First-principles data

Formula; System; Theory; Remark; Decades of uptake selectivity, TiN(100) over SiO₂, at 250 °C; Decades of uptake selectivity, TiN(100) over SiO₂, at 400 °C
bare TiN(100) against amorphous SiO₂ terminated by 4.1 OH per nm²; "initial uptake of MoCl5 after the inhibitor methanethiol (100 Pa; a layer with a one-molecule gap in each cell wherever it stays), at 10 Pa precursor"; transition-state theory on r2SCAN+rVV10 (no better than guessing on published processes); "this method missed its lab check on sticking probabilities; first steps on ideal surfaces, not a film's selectivity; one patch of a glass that a learned potential made; the slab has a lower form; this approach missed its lab check on selectivity; uptake on SiO2 may be too low; uptake on TiN(100) is rough"; 1.0; 1.2